First-principles data

Calculations on Mg<sub>3</sub>RhIn (space group #12) with DFT (r2SCAN) yield a Rh 4d projected DOS at the Fermi level (states/eV per Rh atom) of 0.54, an In 5s projected DOS at the Fermi level (states/eV per In atom) of 0.049 and an In 5p projected DOS at the Fermi level (states/eV per In atom) of 0.73.
With DFT (r2SCAN), we obtain for NbPd<sub>6</sub>Cu<sub>5</sub> (space group #65) a Nb 4d projected DOS at the Fermi level (states/eV per Nb atom) of 0.83, a Pd 4d projected DOS at the Fermi level (states/eV per Pd atom) of 0.19 and a Cu 3d projected DOS at the Fermi level (states/eV per Cu atom) of 0.12.
With DFT (r2SCAN), we obtain for BaCo<sub>2</sub>Sn<sub>2</sub> (space group #15) a Ba 5d projected DOS at the Fermi level (states/eV per Ba atom) of 0.35, a Co 3d projected DOS at the Fermi level (states/eV per Co atom) of 0.48, a Sn 5s projected DOS at the Fermi level (states/eV per Sn atom) of 0.037 and a Sn 5p projected DOS at the Fermi level (states/eV per Sn atom) of 0.36.
With DFT (r2SCAN), we obtain for VFe6Ge (space group P4/mmm) a V 3d projected DOS at the Fermi level (states/eV per V atom) of 0.42, a Fe 3d projected DOS at the Fermi level (states/eV per Fe atom) of 0.82, a Ge 4s projected DOS at the Fermi level (states/eV per Ge atom) of 0.038 and a Ge 4p projected DOS at the Fermi level (states/eV per Ge atom) of 0.20.
With DFT (r2SCAN), we obtain for Mg2CoGa3 (space group Cmcm) a Co 3d projected DOS at the Fermi level (states/eV per Co atom) of 1.01, a Ga 4s projected DOS at the Fermi level (states/eV per Ga atom) of 0.045 and a Ga 4p projected DOS at the Fermi level (states/eV per Ga atom) of 0.24.
With r2SCAN+rVV10, we obtain for La<sub>5</sub>AsTe<sub>5</sub> (space group #12) a La 5d projected DOS at the Fermi level (states/eV per La atom) of 0.67, a La 4f projected DOS at the Fermi level (states/eV per La atom) of 0.093, an As 4s projected DOS at the Fermi level (states/eV per As atom) of 0.001, an As 4p projected DOS at the Fermi level (states/eV per As atom) of 0.054, a Te 5s projected DOS at the Fermi level (states/eV per Te atom) of 0.001 and a Te 5p projected DOS at the Fermi level (states/eV per Te atom) of 0.052.
With DFT (r2SCAN), we obtain for Ag<sub>6</sub>Al (space group #139) an Ag 4d projected DOS at the Fermi level (states/eV per Ag atom) of 0.044 and an Al 3p projected DOS at the Fermi level (states/eV per Al atom) of 0.35.
With DFT (r2SCAN), we obtain for Ba<sub>3</sub>Pd<sub>8</sub>Bi (space group #160) a Ba 5d projected DOS at the Fermi level (states/eV per Ba atom) of 0.26, a Pd 4d projected DOS at the Fermi level (states/eV per Pd atom) of 0.53, a Bi 6s projected DOS at the Fermi level (states/eV per Bi atom) of 0.022 and a Bi 6p projected DOS at the Fermi level (states/eV per Bi atom) of 1.34.
With DFT (r2SCAN), we obtain for TaCu<sub>4</sub>Zn<sub>5</sub> (space group #123) a Ta 5d projected DOS at the Fermi level (states/eV per Ta atom) of 0.69, a Cu 3d projected DOS at the Fermi level (states/eV per Cu atom) of 0.067 and a Zn 3d projected DOS at the Fermi level (states/eV per Zn atom) of 0.009.
Calculations on Y<sub>4</sub>GaI<sub>5</sub> (space group #12) with r2SCAN+rVV10 yield an Y 4d projected DOS at the Fermi level (states/eV per Y atom) of 0.99, a Ga 4s projected DOS at the Fermi level (states/eV per Ga atom) of 0.002, a Ga 4p projected DOS at the Fermi level (states/eV per Ga atom) of 0.10 and an I 5p projected DOS at the Fermi level (states/eV per I atom) of 0.050.
With DFT (r2SCAN), we obtain for Zr<sub>6</sub>C<sub>5</sub>O (space group #12) a Zr 4d projected DOS at the Fermi level (states/eV per Zr atom) of 0.29, a C 2p projected DOS at the Fermi level (states/eV per C atom) of 0.12 and an O 2p projected DOS at the Fermi level (states/eV per O atom) of 0.085.
With r2SCAN+rVV10, we obtain for La6Bi3As2Se (space group C2/m) a La 5d projected DOS at the Fermi level (states/eV per La atom) of 0.35, a La 4f projected DOS at the Fermi level (states/eV per La atom) of 0.048, a Bi 6s projected DOS at the Fermi level (states/eV per Bi atom) of 0.001, a Bi 6p projected DOS at the Fermi level (states/eV per Bi atom) of 0.076, an As 4s projected DOS at the Fermi level (states/eV per As atom) of 0.001 and an As 4p projected DOS at the Fermi level (states/eV per As atom) of 0.050.
With DFT (r2SCAN), we obtain for La<sub>2</sub>MgPt<sub>4</sub>Sb<sub>3</sub> (space group #115) a La 5d projected DOS at the Fermi level (states/eV per La atom) of 0.77, a La 4f projected DOS at the Fermi level (states/eV per La atom) of 0.12, a Pt 5d projected DOS at the Fermi level (states/eV per Pt atom) of 0.23, a Sb 5s projected DOS at the Fermi level (states/eV per Sb atom) of 0.035 and a Sb 5p projected DOS at the Fermi level (states/eV per Sb atom) of 0.29.
With DFT (r2SCAN), we obtain for Zr2Au3Zn5 (space group Cmc21) a Zr 4d projected DOS at the Fermi level (states/eV per Zr atom) of 1.16, an Au 5d projected DOS at the Fermi level (states/eV per Au atom) of 0.073 and a Zn 3d projected DOS at the Fermi level (states/eV per Zn atom) of 0.009.
With DFT (r2SCAN), we obtain for LaRh4In (space group F-43m) a La 5d projected DOS at the Fermi level (states/eV per La atom) of 0.61, a La 4f projected DOS at the Fermi level (states/eV per La atom) of 0.073, a Rh 4d projected DOS at the Fermi level (states/eV per Rh atom) of 1.37, an In 5s projected DOS at the Fermi level (states/eV per In atom) of 0.22 and an In 5p projected DOS at the Fermi level (states/eV per In atom) of 0.17.
Calculations on La<sub>3</sub>Ni<sub>2</sub>Ru<sub>2</sub>P<sub>4</sub> (space group #164) with DFT (r2SCAN) yield a La 5d projected DOS at the Fermi level (states/eV per La atom) of 0.81, a La 4f projected DOS at the Fermi level (states/eV per La atom) of 0.083, a Ni 3d projected DOS at the Fermi level (states/eV per Ni atom) of 0.47, a Ru 4d projected DOS at the Fermi level (states/eV per Ru atom) of 0.93 and a P 3p projected DOS at the Fermi level (states/eV per P atom) of 0.26.
Calculations on Y6Pd2N (space group P21/c) with DFT (r2SCAN) yield an Y 4d projected DOS at the Fermi level (states/eV per Y atom) of 1.12, a Pd 4d projected DOS at the Fermi level (states/eV per Pd atom) of 0.16 and a N 2p projected DOS at the Fermi level (states/eV per N atom) of 0.076.
Calculations on Y2Ag2Ga3 (space group Cmcm) with DFT (r2SCAN) yield an Y 4d projected DOS at the Fermi level (states/eV per Y atom) of 0.92, an Ag 4d projected DOS at the Fermi level (states/eV per Ag atom) of 0.13, a Ga 4s projected DOS at the Fermi level (states/eV per Ga atom) of 0.026 and a Ga 4p projected DOS at the Fermi level (states/eV per Ga atom) of 0.64.
Calculations on Ti<sub>3</sub>FeIr<sub>2</sub>GaAl<sub>2</sub> (space group #38) with DFT (r2SCAN) yield a Ti 3d projected DOS at the Fermi level (states/eV per Ti atom) of 0.41, a Fe 3d projected DOS at the Fermi level (states/eV per Fe atom) of 0.35, an Ir 5d projected DOS at the Fermi level (states/eV per Ir atom) of 0.15, a Ga 4s projected DOS at the Fermi level (states/eV per Ga atom) of 0.011, a Ga 4p projected DOS at the Fermi level (states/eV per Ga atom) of 0.20 and an Al 3p projected DOS at the Fermi level (states/eV per Al atom) of 0.22.
Calculations on Mg2PtNpO8 (space group Cmmm) with DFT (r2SCAN) yield a Pt 5d projected DOS at the Fermi level (states/eV per Pt atom) of 0.29, a Np 6d projected DOS at the Fermi level (states/eV per Np atom) of 0.004, a Np 5f projected DOS at the Fermi level (states/eV per Np atom) of 1.99 and an O 2p projected DOS at the Fermi level (states/eV per O atom) of 0.082.
With r2SCAN+rVV10, we obtain for La<sub>2</sub>Ga<sub>2</sub>Se (space group #166) a La 5d projected DOS at the Fermi level (states/eV per La atom) of 0.56, a La 4f projected DOS at the Fermi level (states/eV per La atom) of 0.075, a Ga 4s projected DOS at the Fermi level (states/eV per Ga atom) of 0.008, a Ga 4p projected DOS at the Fermi level (states/eV per Ga atom) of 0.15 and a Se 4p projected DOS at the Fermi level (states/eV per Se atom) of 0.081.
With DFT (r2SCAN), we obtain for TiNiPt2 (space group P4/mmm) a Ti 3d projected DOS at the Fermi level (states/eV per Ti atom) of 0.27, a Ni 3d projected DOS at the Fermi level (states/eV per Ni atom) of 0.11 and a Pt 5d projected DOS at the Fermi level (states/eV per Pt atom) of 0.052.
With r2SCAN+rVV10, we obtain for Ba<sub>2</sub>Au<sub>2</sub>SbAs (space group #187) a Ba 5d projected DOS at the Fermi level (states/eV per Ba atom) of 0.031, an Au 5d projected DOS at the Fermi level (states/eV per Au atom) of 0.020, a Sb 5s projected DOS at the Fermi level (states/eV per Sb atom) of 0.009, a Sb 5p projected DOS at the Fermi level (states/eV per Sb atom) of 0.088, an As 4s projected DOS at the Fermi level (states/eV per As atom) of 0.012 and an As 4p projected DOS at the Fermi level (states/eV per As atom) of 0.056.
With DFT (r2SCAN), we obtain for MgPdIn<sub>4</sub> (space group #63) a Pd 4d projected DOS at the Fermi level (states/eV per Pd atom) of 0.099, an In 5s projected DOS at the Fermi level (states/eV per In atom) of 0.070 and an In 5p projected DOS at the Fermi level (states/eV per In atom) of 0.25.
With DFT (r2SCAN), we obtain for Pt<sub>5</sub>ZnGe (space group #123) a Pt 5d projected DOS at the Fermi level (states/eV per Pt atom) of 0.64, a Zn 3d projected DOS at the Fermi level (states/eV per Zn atom) of 0.017, a Ge 4s projected DOS at the Fermi level (states/eV per Ge atom) of 0.049 and a Ge 4p projected DOS at the Fermi level (states/eV per Ge atom) of 0.33.
Calculations on Ta<sub>3</sub>Nb<sub>2</sub>Mo<sub>2</sub> (space group #166) with DFT (r2SCAN) yield a Ta 5d projected DOS at the Fermi level (states/eV per Ta atom) of 0.95, a Nb 4d projected DOS at the Fermi level (states/eV per Nb atom) of 0.80 and a Mo 4d projected DOS at the Fermi level (states/eV per Mo atom) of 0.66.
Calculations on CrIrPd<sub>2</sub> (space group #123) with DFT (r2SCAN) yield a Cr 3d projected DOS at the Fermi level (states/eV per Cr atom) of 0.99, an Ir 5d projected DOS at the Fermi level (states/eV per Ir atom) of 1.50 and a Pd 4d projected DOS at the Fermi level (states/eV per Pd atom) of 0.71.
With DFT (r2SCAN), we obtain for Rb8Au2HgO (space group P-1) an Au 5d projected DOS at the Fermi level (states/eV per Au atom) of 0.010, a Hg 5d projected DOS at the Fermi level (states/eV per Hg atom) of 0.001 and an O 2p projected DOS at the Fermi level (states/eV per O atom) of 0.079.
With DFT (r2SCAN), we obtain for Ba<sub>2</sub>MgPt<sub>2</sub>Sn<sub>3</sub> (space group #8) a Ba 5d projected DOS at the Fermi level (states/eV per Ba atom) of 0.49, a Pt 5d projected DOS at the Fermi level (states/eV per Pt atom) of 0.17, a Sn 5s projected DOS at the Fermi level (states/eV per Sn atom) of 0.037 and a Sn 5p projected DOS at the Fermi level (states/eV per Sn atom) of 0.38.
Calculations on Ag<sub>5</sub>MgS<sub>4</sub> (space group #71) with DFT (r2SCAN) yield an Ag 4d projected DOS at the Fermi level (states/eV per Ag atom) of 0.19 and a S 3p projected DOS at the Fermi level (states/eV per S atom) of 0.66.
With DFT (r2SCAN), we obtain for Ti<sub>4</sub>NbIn<sub>3</sub> (space group #139) a Ti 3d projected DOS at the Fermi level (states/eV per Ti atom) of 0.80, a Nb 4d projected DOS at the Fermi level (states/eV per Nb atom) of 0.20, an In 5s projected DOS at the Fermi level (states/eV per In atom) of 0.003 and an In 5p projected DOS at the Fermi level (states/eV per In atom) of 0.073.
Calculations on Ba<sub>2</sub>PtGe (space group #38) with DFT (r2SCAN) yield a Ba 5d projected DOS at the Fermi level (states/eV per Ba atom) of 0.41, a Pt 5d projected DOS at the Fermi level (states/eV per Pt atom) of 0.20, a Ge 4s projected DOS at the Fermi level (states/eV per Ge atom) of 0.006 and a Ge 4p projected DOS at the Fermi level (states/eV per Ge atom) of 0.40.